Simulation summary

Calculations on ordered Ga0.625Al0.375As0.5Sb0.5 in Cm with SevenNet-l3i5 (machine-learned potential) yield a formation energy of -0.24 eV per atom.
Calculations on L12 PdCu3 (initially P4/mmm, polymorph 2) with PET-MAD-S 1.6 (machine-learned potential) yield a formation energy of -0.10 eV per atom.